G0W0 from r²SCAN (with r²SCAN's spin-orbit coupling added) run on calcium zirconium borate (CaZr(BO₃)₂) [R-3, #148] finished: calculated spin-orbit-corrected G0W0 minimum direct gap = 7.49 eV, calculated energy difference between the lowest direct and fundamental quasiparticle gaps (G₀W₀ including spin–orbit coupling) = 0.00 eV
r²SCAN+rVV10 run on ZnBe₃Te₄ [P-43m, #215] finished: calculated density = 5.26 g cm⁻³, E_hull (compound itself excluded from the hull) = 17 meV/atom, E_coh per atom = 3.38 eV per atom
DFT-r2SCAN run on MgTi₂O₂(PO₄)₂ [P2₁/c, #14] finished: E_form = -2.94 eV per atom
r²SCAN+U run on Ba2ZnV2O8 [P21/c] finished: incompressibility = 66 GPa